Simulation summary

3C-SiC (F-43m) with Te on 1.56% of the Si sites (7.6×10²⁰ cm⁻³), periodic array of neutral dopants, at the undoped r2SCAN lattice, no spin-orbit coupling; HSE06 on r2SCAN geometries (remark: not checked against measurements); ΔE_VBM (doped minus undoped, host cores aligned) -0.046 eV; Bloch character retained by the valence band edge 98 %; proportion of the VBM wavefunction residing on Te 0.3 %; ΔE_CBM (doped minus undoped, host cores aligned) -0.165 eV; unfolded spectral weight of the conduction band minimum 98 %; Te share of the CB edge 7.8 %
Rh(CH₂CHCH₂)₃ adsorbed on Rh(111) with an O precoverage of 5.1 nm⁻², 1.57 nm² surface supercell; RPBE//rev-vdW-DF2 (remark: the same calculation in rev-vdW-DF2 missed its lab check on clean surfaces; it may split as it lands); E_ads − E_ads(clean surface), positive if weaker 0.05 eV
amorphous form of In₂O₃, O atom (bonded to 4 In at 2.15 to 2.26 Å), sample 2, generated by quenching, no defect introduced; r2SCAN meta-GGA (remark: such values missed their lab check; a learned potential made the glass); C_Q (e²qQ/h) of ¹⁷O -2.58 MHz; ηQ 0.40
Si₀.₅Ge₀.₅(100) with coadsorbed OH (on every dimer Si) and H (on every dimer Ge) in an alternating-side pattern along the row, etch step (*Ge)(*GeH)(*Si)Si(OH) + HF(g) + H2O(g) → (*Ge)(*GeH)SiF(OH) + *SiH + H2O(g) (HF breaking the Si-Si back bond, with H2O as the proton's relay), reactant geometry at Si: r(Si–O) = 1.66, r(Si–Si) = 2.36, r(Si–Ge) = 2.40 and 2.47 Å, scissile bond 2.36 Å, A_cell = 1.22 nm²; HSE06-D3(BJ)//r2SCAN+rVV10 (remark: r2SCAN+rVV10 missed its lab check on barriers; one random arrangement of the alloy; other bonds change too); activation energy from the adsorbed state 1.77 eV; transition-state energy relative to the separated reactants 0.55 eV; backward barrier from the surface-bound products 1.82 eV
ferroelectric LiTaO3 in R3c, P on O's site; HSE06 hybrid DFT; nearest-neighbour P–O distance, charge state +7 1.53 Å; P displacement from the ideal lattice site, charge state +7 2.08 Å; nearest-neighbour P–O distance, charge state +5 1.52 Å; P displacement from the ideal lattice site, charge state +5 1.41 Å; nearest-neighbour P–O distance, charge state +3 1.62 Å; P displacement from the ideal lattice site, charge state +3 1.37 Å
gas-phase reaction Te(NiPr2)2 → TeH(NiPr2) + iPrN=CMe2; ωB97M(2)//PBE0-D3(BJ) (remark: not checked against measurements); ΔH_298K for the reaction 47.1 kJ/mol
methylated amorphous SiO₂ as a model for SiOCH, with 2.8 Si–CH₃ nm⁻² and 1.4 OH nm⁻², reaction O-H* + Si(OH)(OtBu)3 → O-Si(OtBu)3* + H2O (Si(OH)(OtBu)3 = tris(tert-butoxy)(hydroxy)silane), 1.45 nm² surface unit cell; ωB97M-V//r2SCAN+rVV10 (remark: not checked against measurements; one patch of a glass that a learned potential made; the slab may have a lower form); reaction energy before product desorption, relative to the separated reactants -1.16 eV; overall energy change of reaction from isolated reactants to isolated products -0.82 eV; energy cost of desorbing the volatile by-product 0.34 eV
OH⁻-mediated In–As bond scission in the InAs model cluster In(OH)₂(H₂O)-AsH₂ in water, 3 further explicit waters, etchant at 1 mol/L, an alternative to the lowest path found, hydrolysis; DLPNO-CCSD(T)/CBS//B3LYP-D4 plus ωB97M-V/SMD solvation (remark: this method missed its lab check; the metal has fewer neighbors than in many solids, so may react far more easily than its film; the metal may hold too few waters; ωB97M-V's barriers on metals are below measured ones); ΔG‡(25 °C, largest rise from reactants or any earlier minimum) 114.8 kJ/mol
CH₂ adsorbate on the CoSi(100) slab with mixed Co–Si termination and a pre-existing adlayer of 9.4 SiCl units per nm², 1.17 nm² surface supercell; rev-vdW-DF2 (remark: this method missed its lab check on clean surfaces; the layer rearranges into a higher form than its reference, and a lower one may exist); reaction energy of formation from gaseous CH₄ and gaseous H₂ 1.47 eV; E_ads − E_ads(clean surface), positive if weaker 0.63 eV
a free-standing (111) film of 5 cation layers cut from cubic (Fm-3m) ZrO2, bare, held to its symmetry; r2SCAN+rVV10 (remark: not checked against measurements; keeps its phase only while its symmetry is held; the k-mesh can miss a band edge); ionization energy averaged over both surfaces 7.21 eV; χ (mean of both faces) 3.17 eV; calculated band gap (counting any surface states) 4.04 eV
wurtzite zinc oxide, Nb substitutional on Zn, defects of charge +3 at 1 × 10²⁰ cm⁻³, no scattering by free electrons or holes; HSE06 (partly with r2SCAN force constants) + T-matrix and Boltzmann transport (remark: the same calculation in r2SCAN missed its lab check on dopants that give free carriers; the defect's scattering is probably a little low; the change in the bonds probably reaches beyond the atoms calculated); average phonon-defect scattering rate at 1.5 THz due to force-constant changes only 8.5 ns⁻¹; average phonon-defect scattering rate at 2 THz due to force-constant changes only 32 ns⁻¹; average phonon-defect scattering rate at 3 THz due to force-constant changes only 120 ns⁻¹; average phonon-defect scattering rate at 4 THz due to force-constant changes only 110 ns⁻¹
single adatom of Ru on Cu(100) with one quarter of its top-layer sites taken by Ta; RPBE (remark: the same calculation in r2SCAN+rVV10 missed its lab check on metal adatoms; the adatom is metastable, as it's lower once it enters or rearranges the surface; the adatom is partly embedded, or the surface buckles under it; the added element's arrangement is assumed); ΔE_ads from the free atom (negative = exothermic) -6.151 eV
gas-phase reaction InCpMe2 → InCpMe + Me; r2SCAN-D4//PBE0-D3(BJ) (remark: not checked against measurements); enthalpy of bond dissociation at 298 K 221.5 kJ/mol
gaseous MoH2F, name: fluorodihydridomolybdenum; ωB97X-D3(BJ); Hirshfeld charge on Mo 0.57 e; Hirshfeld charge on each H atom -0.15 e; Hirshfeld charge on F -0.28 e; unpaired spin population on molybdenum from Hirshfeld analysis 2.88; unpaired spin population on each hydrogen from Hirshfeld analysis 0.02; unpaired spin population on fluorine from Hirshfeld analysis 0.09
amorphous 2:2:1 indium-gallium-zinc oxide, O atom (neighbours Ga at 1.81 Å (which has 4 O), Ga at 1.84 Å (4 O), In at 2.20 Å (6 O); 2.38 Å from the defect) at interstitial H (charge -1; as H on metal; nearest metals In at 1.7 Å, Ga at 2.5 Å, Ga at 2.6 Å, Ga at 3.3 Å and Ga at 3.3 Å); r2SCAN ΔSCF (remark: not checked against measurements; a learned potential made the glass; the structure isn't a minimum in HSE06; usually not the lowest form at this charge; without the cell's charged background, about 0.2 eV higher per unit of positive charge); O 1s XPS binding energy shift vs. the mean over O atoms in the defect-free film -0.01 eV
gaseous thiophene; binary-encounter-Bethe (BEB) theory on Hartree-Fock orbitals with an ωB97M-V threshold (remark: not checked against measurements); electron impact energy at maximum σ_ion 70 eV